Calculated properties

Crystal	Case	Functional	Remark	Harmonic frequency [cm^-1]
α-cristobalite SiO2(101) with a single-silanol density of 4.9 nm⁻²	gain peak (mostly the O-H stretch of hydrogen-bonded OH bonded to Si) in the infrared difference spectrum (after less before, reacting groups only, field normal to the surface, 20 cm-1 line width) of the step Hf-O-H* + TiCl4 → Hf-O-TiCl3* + HCl (earlier: HfCl4 binds at O-H and loses Cl as HCl, then H2O replaces the grafted group's Cl with OH, releasing HCl (three times)), 1.6 nm² cell	r2SCAN+rVV10	such values missed their lab check in r2SCAN+rVV10; the product may have lower forms	3528